Calculated properties

RPBE run on a regular Si-Si bond near the interface of nitrided SiO2 on Si(001), 1.2 Å into the Si from interface 1, total charge 0, reaction: Si-Si + NH3 → Si-NH2 + H-Si (remark: one path at one site in one model; not checked against measurements) finished: forward barrier = 1.99 eV, reverse barrier = 1.26 eV, reaction energy (final less initial state) = 0.74 eV
HISS run on a Ge dangling bond (backed by three Ge) near the interface of GeO2 on Ge(001), 1.5 Å into the Ge from interface 2, total charge +1, reaction: Ge-H + H in a bond of the channel → bare Ge + H2 (remark: one path at one site in one model; the reactants have a lower arrangement; not checked against measurements) finished: forward barrier = 0.91 eV, reaction energy (final less initial state) = 0.15 eV